{"formula": "ordered In0.5Ga0.5Sb", "sg": "P3m1", "xc": "DFT-LDA", "elastic tensor component C44 [GPa]": 21.92}
{"formula": "MnFeCo6", "sg": "P4/mmm", "xc": "MACE-MPA-0 (machine-learned potential)", "elastic tensor component C44 [GPa]": 112.8, "VRH Poisson's ratio": 0.307, "polycrystalline P-wave velocity [km s⁻¹]": 5.176, "isotropic aggregate V_S [km s⁻¹]": 2.730, "θ_D from elastic constants [K]": 405.5}
{"formula": "ordered Sc0.8In0.2N", "sg": "R-3m", "xc": "MACE-MPA-0 (machine-learned potential)", "elastic tensor component C44 [GPa]": 110.0, "VRH Poisson's ratio": 0.218, "polycrystalline P-wave velocity [km s⁻¹]": 8.298, "isotropic aggregate V_S [km s⁻¹]": 4.984, "θ_D from elastic constants [K]": 720.8}
{"formula": "TaVMoP3", "sg": "P-6", "xc": "PET-OMAD-S (machine-learned potential)", "elastic tensor component C44 [GPa]": 190.8, "VRH Poisson's ratio": 0.245, "polycrystalline P-wave velocity [km s⁻¹]": 6.603, "isotropic aggregate V_S [km s⁻¹]": 3.839, "θ_D from elastic constants [K]": 524.5}
{"formula": "Sb2Hf2O7", "sg": "Fd-3m", "xc": "GGA-PBEsol", "elastic tensor component C44 [GPa]": 71.71, "VRH Poisson's ratio": 0.296, "polycrystalline P-wave velocity [km s⁻¹]": 5.731, "isotropic aggregate V_S [km s⁻¹]": 3.084, "θ_D from elastic constants [K]": 432.8}
{"formula": "Li4AsCl", "sg": "R-3m", "xc": "PET-OMat-S (machine-learned potential)", "elastic tensor component C44 [GPa]": 8.48}
{"formula": "HgZn2S3", "sg": "P3m1", "xc": "PET-MAD-S 1.6 (machine-learned potential)", "elastic tensor component C44 [GPa]": 19.37, "VRH Poisson's ratio": 0.341, "polycrystalline P-wave velocity [km s⁻¹]": 4.250, "isotropic aggregate V_S [km s⁻¹]": 2.088, "θ_D from elastic constants [K]": 250.7}
{"formula": "PdFeZn2", "sg": "P4/mmm", "xc": "SevenNet-0 (machine-learned potential)", "remark": "doubtful: it relaxed to a cell whose proportions differ from the given one's by over 8%", "elastic tensor component C44 [GPa]": 46.64, "VRH Poisson's ratio": 0.387, "polycrystalline P-wave velocity [km s⁻¹]": 4.429, "isotropic aggregate V_S [km s⁻¹]": 1.900, "θ_D from elastic constants [K]": 266.5}
{"formula": "Al3PAs2", "sg": "I-4m2", "case": "in the Ga3PAs2 lattice", "xc": "MACE-MPA-0 (machine-learned potential)", "elastic tensor component C44 [GPa]": 51.58, "VRH Poisson's ratio": 0.303, "polycrystalline P-wave velocity [km s⁻¹]": 6.492, "isotropic aggregate V_S [km s⁻¹]": 3.448, "θ_D from elastic constants [K]": 405.3}
{"formula": "Ti7Cu3Al4", "sg": "P4mm", "xc": "EAM (force field)", "elastic tensor component C44 [GPa]": 42.30}
{"formula": "ordered AlP0.5As0.5", "sg": "R3m", "xc": "PET-OMat-S+D3(BJ) (machine-learned potential)", "elastic tensor component C44 [GPa]": 37.59, "VRH Poisson's ratio": 0.277, "estimated Vickers hardness (empirical correlation) [GPa]": 6.434, "polycrystalline P-wave velocity [km s⁻¹]": 6.681, "isotropic aggregate V_S [km s⁻¹]": 3.712, "θ_D from elastic constants [K]": 442.9}
{"formula": "ordered Ge0.5Sn0.5N", "sg": "R-3m", "xc": "r2SCAN+rVV10", "elastic tensor component C44 [GPa]": 63.35, "VRH Poisson's ratio": 0.294, "polycrystalline P-wave velocity [km s⁻¹]": 6.178, "isotropic aggregate V_S [km s⁻¹]": 3.339, "θ_D from elastic constants [K]": 473.9}